{"compound": "orthorhombic HfTaN3", "space_group": "Pnma", "system": "(100)-oriented surface", "method": "r²SCAN", "γ_surf [J m-2]": 1.26}